Within r2SCAN, Na2Cd3Cl8 (space group R-3m) is found to have an epitaxial strain on 4H-SiC(0001) at the optimal symmetry-conserving lattice match of 19.8 %, an area of the smallest cell lattice-matched to 4H-SiC(0001) to within 2% of 123 Å², an ε_misfit on 4H-SiC(0001) (best simple match with symmetry retained) of 19.8 % and an epitaxial strain on 4H-SiC(0001) at the optimal simple lattice match of 19.8 %.
a bcc W (110)/BaAgSb (10-10) stack was studied in r2SCAN+rVV10 (remark: this method failed a lab check: work of separation), where its ideal work of separation (W_sep) equals 1.89 J/m^2.
Within r2SCAN0, orthorhombic perovskite scandium aluminate is found to have a total magnetic moment per atom of 0.00 μB per atom.
Hf4N3 (space group R-3m) was studied in r2SCAN, where its shear modulus G equals 151 GPa and its elastic modulus equals 374 GPa.
Within r2SCAN with HSE06 band edges, a Re3Lu/a-Al2O3 stack (remark: a learned potential made the glass; doubtful) is found to have a hole injection barrier of 4.90 eV.
Within r2SCAN+rVV10, C2/c Ta2O5(100) on R-3c Ga2O3(01-12) is found to have an ideal work of separation (W_sep) of 2.84 J/m^2, a shortest interatomic distance across the interface of 1.92 Å and an interface dipole potential step ΔV of 1.00 eV.
Within r2SCAN+rVV10, a ScTaO4 (010)/Ca2Al2O5 (010) stack is found to have an ideal work of separation (W_sep) of 2.04 J/m^2, a shortest interatomic distance across the interface of 1.84 Å and an interface dipole potential step ΔV of 0.568 eV.
a ScSi (010)/Cu3NbS4 (110) stack was studied in r2SCAN+rVV10 (remark: this method failed a lab check: work of separation), where its ideal work of separation (W_sep) equals 1.30 J/m^2.